DFT results

PBEsol predicts that the (001) surface of B20 MnSi (P213) (8.9 Å film) has a mean nearest-neighbour (NN) spacing of 2.310 angstrom, a distance between the top and bottom atomic planes of the slab of 7.541 angstrom and a minimum nearest-neighbour distance of 2.273 angstrom.
r2SCAN gives the (0001) surface of WSn2 (P6222) (7.5 Å film) a mean nearest-neighbour (NN) spacing of 2.800 angstrom, a distance between the top and bottom atomic planes of the slab of 5.281 angstrom and a minimum nearest-neighbour distance of 2.686 angstrom.
PBEsol predicts that the (0 0 1) surface plane of monoclinic Co1 Ni4 (C2/m, monoclinic) (slab thickness = 5.2 Å) has a mean nearest-neighbour (NN) spacing of 2.380 angstrom, a distance between the top and bottom atomic planes of the slab of 3.982 angstrom and a minimum nearest-neighbour distance of 2.367 angstrom.
PBEsol predicts that the (11-20) surface plane of rhombohedral nickel monoaluminide (NiAl) (R-3m, rhombohedral) (slab thickness = 8.1 Å) has a mean nearest-neighbour (NN) spacing of 2.432 angstrom, a distance between the top and bottom atomic planes of the slab of 6.901 angstrom and a minimum nearest-neighbour distance of 2.339 angstrom.
PBEsol gives the (1 0 0) surface plane of monoclinic Al1 Ga2 Li3 O6 (C2/m, monoclinic) (slab thickness = 4.2 Å) a mean nearest-neighbour (NN) spacing of 1.898 angstrom, a distance between the top and bottom atomic planes of the slab of 2.907 angstrom and a minimum nearest-neighbour distance of 1.805 angstrom.
PBEsol gives a film with its surfaces parallel to the (110) planes of scandium monosulfide (ScS) (approximately 9 Å thick, with La on the outermost Sc sites) a mean nearest-neighbour (NN) spacing of 2.571 angstrom, a geometric thickness (center to center of the outermost atoms) of 8.133 angstrom and a distance from a substituent to the closest unsubstituted atom of the slab of 2.617 angstrom.
PBEsol gives a film with its surfaces parallel to the (110) planes of Co1 Fe1 (approximately 10 Å thick, with Ag on the outermost Fe sites) a mean nearest-neighbour (NN) spacing of 2.382 angstrom, a geometric thickness (center to center of the outermost atoms) of 8.885 angstrom and a distance from a substituent to the closest unsubstituted atom of the slab of 2.529 angstrom.
r²SCAN+rVV10 gives a sheet of SnBiSbTe4 (C2/m) (1 layer) a mean nearest-neighbour (NN) spacing of 3.069 angstrom, a geometric thickness (center to center of the outermost atoms) of 11.15 angstrom and a cell parameter a of 4.354 angstrom.
PBEsol gives the (1 1 0) surface plane of chalcopyrite copper indium diselenide (I-42d, tetragonal) (slab thickness = 8.2 Å) a mean nearest-neighbour (NN) spacing of 2.400 angstrom, a distance between the top and bottom atomic planes of the slab of 6.632 angstrom and a minimum nearest-neighbour distance of 2.303 angstrom.
PBEsol predicts that the (0 1 0) surface plane of monoclinic Ir1 Si2 Ti1 (P21/m, monoclinic) (slab thickness = 4.0 Å) has a mean nearest-neighbour (NN) spacing of 2.490 angstrom, a distance between the top and bottom atomic planes of the slab of 2.622 angstrom and a minimum nearest-neighbour distance of 2.440 angstrom.
rev-vdW-DF2 gives a two-dimensional crystal of rhombohedral ferrous chloride (FeCl2) (R-3m, rhombohedral) (2-layer slab) a mean nearest-neighbour (NN) spacing of 2.449 angstrom, a geometric thickness (center to center of the outermost atoms) of 8.728 angstrom and a mean layer spacing of 5.903 angstrom.
LDA gives the (11-20) surface of ScNbCo2Sb2 (R3m) (6.3 Å film) a mean nearest-neighbour (NN) spacing of 2.454 angstrom, a distance between the top and bottom atomic planes of the slab of 4.519 angstrom and a minimum nearest-neighbour distance of 2.332 angstrom.
PBEsol gives the (0 0 1) surface plane of tetragonal Ga3 Os1 (P42/mnm, tetragonal) (slab thickness = 6.7 Å) a mean nearest-neighbour (NN) spacing of 2.467 angstrom, a distance between the top and bottom atomic planes of the slab of 6.217 angstrom and a minimum nearest-neighbour distance of 2.415 angstrom.
PBEsol gives the (0 0 1) surface plane of orthorhombic Co1 Ru1 (Cmcm, orthorhombic) (slab thickness = 11.7 Å) a mean nearest-neighbour (NN) spacing of 2.390 angstrom, a distance between the top and bottom atomic planes of the slab of 9.890 angstrom and a minimum nearest-neighbour distance of 2.310 angstrom.
PBEsol predicts that the (1 0 0) surface plane of orthorhombic B2 Co1 Fe1 (Pmn21, orthorhombic) (slab thickness = 9.0 Å) has a mean nearest-neighbour (NN) spacing of 1.926 angstrom, a distance between the top and bottom atomic planes of the slab of 7.414 angstrom and a minimum nearest-neighbour distance of 1.791 angstrom.
PBEsol predicts that the (0 1 0) surface plane of orthorhombic Hf1 Pd1 Pt1 Si2 Zr1 (Pmc21, orthorhombic) (slab thickness = 15.1 Å) has a mean nearest-neighbour (NN) spacing of 2.545 angstrom, a distance between the top and bottom atomic planes of the slab of 13.71 angstrom and a minimum nearest-neighbour distance of 2.414 angstrom.
PBEsol predicts that the (11-20) surface plane of rhombohedral ordered Sc0.5In0.5N (R-3m, rhombohedral) (slab thickness = 9.8 Å) has a mean nearest-neighbour (NN) spacing of 2.151 angstrom, a distance between the top and bottom atomic planes of the slab of 8.031 angstrom and a minimum nearest-neighbour distance of 2.061 angstrom.
PBE gives the (11-20) surface of w-BN (P63mc) (8.9 Å film) a mean nearest-neighbour (NN) spacing of 1.513 angstrom, a distance between the top and bottom atomic planes of the slab of 7.582 angstrom and a minimum nearest-neighbour distance of 1.417 angstrom.
PBE+D3(BJ) predicts that a two-dimensional crystal of trigonal Hf1 S1 Te1 (P3m1, trigonal) (2-layer slab) has a mean nearest-neighbour (NN) spacing of 2.653 angstrom, a geometric thickness (center to center of the outermost atoms) of 9.499 angstrom and a mean layer spacing of 6.266 angstrom.
PBEsol gives the (11-20) surface plane of rhombohedral C1 Hf1 N1 Nb1 (R3m, rhombohedral) (slab thickness = 7.9 Å) a mean nearest-neighbour (NN) spacing of 2.115 angstrom, a distance between the top and bottom atomic planes of the slab of 6.338 angstrom and a minimum nearest-neighbour distance of 2.060 angstrom.
PBEsol predicts that the (10-10) surface of C14 Laves phase CaLi2 (P63/mmc) (5.3 Å film) has a mean nearest-neighbour (NN) spacing of 3.128 angstrom, a distance between the top and bottom atomic planes of the slab of 3.585 angstrom and a minimum nearest-neighbour distance of 2.959 angstrom.
PBE predicts that the (11-20) surface plane of rhombohedral C1 Ge1 Si1 Sn1 (R3m, rhombohedral) (slab thickness = 7.5 Å) has a mean nearest-neighbour (NN) spacing of 2.061 angstrom, a distance between the top and bottom atomic planes of the slab of 6.795 angstrom and a minimum nearest-neighbour distance of 1.791 angstrom.
r2SCAN predicts that the (1 0 0) surface plane of monoclinic Ag1 Al5 (C2/m, monoclinic) (slab thickness = 14.0 Å) has a mean nearest-neighbour (NN) spacing of 2.815 angstrom, a distance between the top and bottom atomic planes of the slab of 11.75 angstrom and a minimum nearest-neighbour distance of 2.808 angstrom.
PBE+D3(BJ) predicts that a two-dimensional crystal of monoclinic Hf2 S8 Sn1 Ti1 (P2/m, monoclinic) (1-layer) has a mean nearest-neighbour (NN) spacing of 2.485 angstrom, a geometric thickness (center to center of the outermost atoms) of 3.272 angstrom, a cell parameter a of 3.572 angstrom and a lattice constant b of 12.39 angstrom.